formula & space group & system & functional & remark & result \\
\hline
ordered MoS0.5SeTe0.5 & Cm, #8 & freestanding sheet, 3 monolayers & HSE06+D3 & doubtful & ionization potential (IP) 4.7 eV \\
Cr3N & P312, #149 & neutral He interstitial (He_i), 24 atoms per supercell & HSE06 hybrid DFT & - & DOS within ~0.4 eV of E_F 0.497 states/eV per atom \\